Calculated properties

Au2SrSnO4 (P-3m1) by GGA-PBE (remark: doubtful) -> N(E) within ~0.2 eV of EF 0.705 states/eV per atom